Computed values

Q: What does GGA-PBEsol give for ordered Pd2Ge0.5Si0.5 (P-6m2, no. 187) (1.5 GPa)?
A: The density of states within about 0.2 eV of the Fermi level is 0.506 states/eV per atom.

Q: What does GGA-PBEsol give for Fe3NiN (Pm-3m) (on the lattice of Fe3PdN)?
A: The density of states within about 0.2 eV of the Fermi level is 1.006 states/eV per atom, the spin polarisation near the Fermi level is -64.17 %, the shear modulus (Hill average) is 77.79 GPa, the Young's modulus (Hill average) is 200.9 GPa, the elastic constant C11 is 302.8 GPa and the elastic constant C12 is 89.31 GPa.

Q: What does GGA-PBEsol give for TiVO3 (Pm-3m, no. 221) (4 GPa)?
A: The density of states within about 0.2 eV of the Fermi level is 0.770 states/eV per atom, the spin polarisation near the Fermi level is 99.09 % and the largest spin moment on one atom is 2.646 μB.

Task: estimate the GGA-PBEsol result for NiPtGeSi (Pmc21, no. 26) (shear strain of +1.5% between the [001] and [100] directions).
Answer: density of states within about 0.2 eV of the Fermi level 0.255 states/eV per atom, energy relative to the unstrained cell 0.914 meV/atom and shear stress 1.406 GPa